Crystal	Symmetry	System	Theory	Remark	Result
Cu₃In₂ScO₆	C2/m, monoclinic	in the unit cell of Cu₃In₂AlO₆	r2SCAN	-	average nearest-neighbor distance 1.873 Å; average nearest-neighbor distance at the 6-coordinate Sc site 2.076 Å
Al5As2Sb3	R-3m	-	r2SCAN	without LO-TO splitting	highest-frequency Γ mode without LO–TO splitting 292 cm-1